DFT results

| Compound | Space group | Case | Method | Remark | Result |
|---|---|---|---|---|---|
| near-interface As vacancy at Al2O3 on cation-terminated In0.5Ga0.5As(001) | - | 7.9 Å into the In0.5Ga0.5As from interface 2, the lower cation-terminated (001) face of In0.5Ga0.5As against Al2O3, at a site bonded to 2 Ga + 2 In, Fermi level at the VBM of In0.5Ga0.5As, against grey As | r²SCAN | one site in one model; the defect moves or rebonds away from this site; not converged with the cell's size; not checked against measurements | formation energy (q = -3) 4.88 eV |
| first intermediate in the aqueous cleavage of the Ga-O bond of [Ga(OH)3-OSi(OH)3]⁻ (a cluster model of a silicate of Ga) by H3PO4 | - | 3 further explicit waters, etchant at 1 mol/L, a path on which the metal first binds the new group; at this point: with the bond whole and a new group other than water on the metal | B3LYP-D4/C-PCM | - | Ga–O distance to the leaving group 1.864 Å |
| amorphous Ga-Zn oxide (Ga:Zn = 2:1) | - | Ga atom (neighbours O at 1.81, 1.82, 1.84 and 1.87 Å; nearest metal Ga at 3.04 Å; 6.08 Å from the defect) at an O vacancy holding one H (charge 0; as H on metal; the missing O was bonded to 3 Ga; nearest metals Ga at 1.5 Å, Ga at 2.0 Å, Ga at 2.7 Å, Zn at 2.8 Å and Zn at 3.4 Å) | LAK on r2SCAN geometries | a learned potential made the glass; this form is never the stable one in HSE06 | s-orbital spin population in the atom's PAW sphere 0.004 electrons; p-electron spin moment of the atom within its PAW sphere 0.003 electrons; l = 2 spin population in the atom's PAW augmentation sphere 0.001 electrons |
| normal Ga-O bond near the interface of a-HfO2 on a-InGaZnO4 | - | 1.4 Å into the amorphous InGaZnO4 from interface 1, total charge 0, reaction: among the atoms of Ga-O + H2, a step that breaks Ga-H, Ga-H and O-H and forms Ga-H, Ga-H and O-H | RPBE | one path at one site in one model; not checked against measurements | reaction energy, ΔE -0.44 eV |
| F_O in amorphous In-Zn oxide (In:Zn = 1:5) | - | O site, d(O–Zn) = 1.96, 1.98, 2.00 Å and d(O–In) = 2.23 Å in the defect-free cell | DD-PBE0 | a learned potential made the glass; not checked against measurements; one site in one model | incorporation energy of ½F2 into the O vacancy (initial charge 0, final charge +1, Fermi energy at the CBM, negative if exothermic) -4.22 eV; incorporation energy of ½F2 into the O vacancy (initial charge +2, final charge +1, Fermi energy at the CBM, negative if exothermic) -5.04 eV |
| OSG (SiCOH) with two methyl groups per three Si atoms (modeled as Si27C18O45H54) | - | one H2O molecule, at rest in the lowest-energy site of one cell, centered 2.23 Å from the nearest atom of the pristine glass, shortest contact H–O 1.88 Å | r2SCAN+rVV10 | the glass is a bond-switching model | 7th highest harmonic eigenfrequency of the guest with the glass immobilised 190 cm⁻¹; 8th highest harmonic eigenfrequency of the guest with the glass immobilised 140 cm⁻¹; 9th highest harmonic eigenfrequency of the guest with the glass immobilised 110 cm⁻¹ |
| orthorhombic tantalum nickel selenide | - | r2SCAN-relaxed structure, a < b < c | LAK | without dispersion, so weakly bound layers or chains may lie too far apart | specific Sharvin conductance, (001) plane 0.0313 ×10¹⁵ S/m²; specific Sharvin conductance, (100) plane 0.123 ×10¹⁵ S/m²; specific Sharvin conductance, (010) plane 0.0195 ×10¹⁵ S/m²; specific Sharvin conductance, (110) plane 0.119 ×10¹⁵ S/m²; specific Sharvin conductance, (101) plane 0.120 ×10¹⁵ S/m²; specific Sharvin conductance, (011) plane 0.0297 ×10¹⁵ S/m² |
| single Ru adatom on monolayer MoS2 | - | - | transition-state theory on PBEsol with r2SCAN+rVV10's prefactor | the same calculation in r2SCAN+rVV10 missed its lab check on barriers | k_hop per path along the easiest direction (T = 25 °C) 2.8e-05 s⁻¹; k_hop per path along the easiest direction (T = 100 °C) 0.085 s⁻¹; k_hop per path along the easiest direction (T = 250 °C) 810 s⁻¹; k_hop per path along the easiest direction (T = 400 °C) 130000 s⁻¹ |
| bare Cu(111) | - | HfCl4 adsorbed on a full inhibitor layer of 3-hexyne (bound by hexyne → C6H9* + ½ H2; 2.7 per nm²), 1.48 nm² cell | rev-vdW-DF2//r2SCAN+rVV10 | not checked against measurements; the inhibitors move aside, over an unknown barrier | molecular adsorption energy (negative if bound) -0.65 eV |
| pair of neutral K and As atoms in vacuum | - | lowest-energy electronic solution found, head-on encounter, energy as ECM | scalar-relativistic MP2 | not checked against measurements | classical turning point at 1000 eV 0.527 Å |
| RhSi (rhodium silicide) | #62 | copper atom occupying a rhodium lattice site | RPBE | not checked against measurements | E_f − E_f,min for Cu sites, Rh-rich limit bounded by zero native defect formation energy 2.32 eV; E_f − E_f,min for Cu sites, Si-rich limit bounded by zero native defect formation energy 0.00 eV; ΔEf relative to the most stable Cu site (midpoint chemical potentials) 0.00 eV |
| non-crystalline In2O3 | - | reaction In-O + H2O → In-OH + H-O of one molecule with one In-O bond, one typical reaction site, bond length 2.23 Å, first shell of the attacked In: 6 O, of the leaving O: 4 In at 101°, 103° and 114° to the bond | PBE0-D3(BJ) on r2SCAN+rVV10 geometries | not checked against measurements; a learned potential made the glass; other bonds change too; the search is unsure in glasses with a metal; includes a lasting rearrangement of the glass | energy of the pre-reaction complex relative to the gas-phase molecule and the bare glass -0.21 eV |
| the gas-phase reaction La(acac)3 → La(acac)2 + acac | - | acac: acetylacetonato | ωB97M-V//PBE0-D3(BJ) | not checked against measurements | bond dissociation enthalpy at 298 K 499.3 kJ/mol; G(products) − G(reactants) at 298 K and 1 bar 440 kJ/mol; G(products) − G(reactants) at 500 K and 1 bar 396 kJ/mol; G(products) − G(reactants) at 700 K and 1 bar 351 kJ/mol |
| amorphous InGaZnO4 (a-InGaZnO4) | - | O atom (neighbours Zn at 2.05 Å (which has 5 O), In at 2.12 Å (5 O), In at 2.18 Å (5 O), In at 2.27 Å (5 O); 2.72 Å from the defect) at an O vacancy holding one H (charge +1; as H on metal; the missing O was bonded to 3 In and 1 Zn; nearest metals In at 2.1 Å, In at 2.3 Å, In at 2.4 Å, Zn at 2.4 Å and Zn at 3.0 Å) | HSE06 ΔSCF on r2SCAN geometries | not checked against measurements; a learned potential made the glass; without the cell's charged background, about 0.2 eV higher per unit of positive charge | O 1s XPS binding energy shift vs. the mean over O atoms in the defect-free film -0.02 eV |
| one Hf atom on free-standing monolayer graphene with a V2 defect singly H-terminated at all 4 rim sites | - | - | RPBE on r2SCAN+rVV10 geometries | not checked against measurements; leaving the opening costs more; a lower state that displaces an atom of the sheet isn't counted | through-sheet diffusion barrier from the deepest site 1.51 eV |
| Al(111) with 0.9 H per nm² on its terrace | - | etch step *Al + *H → AlH(g) (the Al is an adatom, and takes H from the terrace), 1.10 nm² cell | RPBE//r2SCAN+rVV10 | not checked against measurements | energy change of reaction through to fully separated products 1.27 eV; reaction energy with the adsorbed products as the final state -0.36 eV; product desorption energy 1.63 eV |